Calculated properties

crystal	system	theory	remark	most stable charge state for EF at the bixbyite In₂O₃ VBM [e]	energetically favored defect charge for a Fermi energy at the bottom of the bixbyite In₂O₃ conduction band [e]
near-interfacial (V_In + H) defect in the a-Al₂O₃/bixbyite In₂O₃(001) heterostructure	3.7 Å from interface 1, on the bixbyite In₂O₃ side	r²SCAN	one site in one model; shallow levels aren't counted	1	-2